## SnSi3Ge3C [Cm, #8]
r²SCAN+SOC results
energy of mixing from SnSi6C and SnGe6C in the Cm structure: 27.44 meV/atom